Computed values

Within r2SCAN+rVV10, CdSnSbAs (Cc) (at 300 K) is found to have a lattice thermal conductivity κ_L in the a direction of 5.0 W/mK, a κ_L along b of 4.6 W/mK and a κ_L,c of 5.1 W/mK.

Sr₂TmRuO₆ (P2₁/c) was studied in r2SCAN and HSE06, where its electronic dielectric constant equals 4.82, its ionic dielectric constant equals 16.9, its optical index n equals 2.19, its optical anisotropy Δn equals 0.017, its sub-gap reflectivity R equals 0.140 and its clamped-ion polarisability equals 17.9 Å³ per formula unit.

Within r2SCAN, KGaPH (P3m1) is found to have a mean phonon frequency ⟨ω⟩ for K atoms of 115 1/cm, a mean phonon frequency ⟨ω⟩ for Ga atoms of 166 1/cm, a mean phonon frequency ⟨ω⟩ for P atoms of 269 1/cm and a mean phonon frequency ⟨ω⟩ for H atoms of 1044 1/cm.

fresnoite-type Ba₂VSi₂O₈ was studied in r2SCAN+U and HSE06, where its static dielectric constant ε_0 equals 10.6.

Electrons as charge carriers in NaBaP (P-62m) was studied in r2SCAN + SOC, where its thermoelectric power at 300 K and a carrier density of 1e+18 cm⁻³ equals -402 uV/K, its thermoelectric power at 300 K and a carrier density of 1e+19 cm⁻³ equals -213 uV/K, its thermoelectric power at 300 K and a carrier density of 1e+20 cm⁻³ equals -74 uV/K and its thermoelectric power at 300 K and a carrier density of 1e+21 cm⁻³ equals -20 uV/K.

Within r2SCAN, Mg₃V₂O₈ (Cmce) is found to have a root mean square displacement (RMSD) of Mg along the crystallographic a axis at 298 K of 0.071 Å, an rms vibrational amplitude of Mg in the b direction at 298 K of 0.081 Å, an rms thermal displacement of Mg atoms parallel to c at 298 K of 0.075 Å, a root mean square displacement (RMSD) of V along the crystallographic a axis at 298 K of 0.064 Å, an rms vibrational amplitude of V in the b direction at 298 K of 0.058 Å and an rms thermal displacement of V atoms parallel to c at 298 K of 0.060 Å.

ScNi₂Al (Fm-3m) was studied in r2SCAN, where its phonon energy at which the cumulative resistivity at 77 K reaches 50% of its total equals 12 meV.

RbGdTe₄ (P4/nbm) was studied in r2SCAN+rVV10, where its net magnetic moment μ equals 0.00 μB/atom.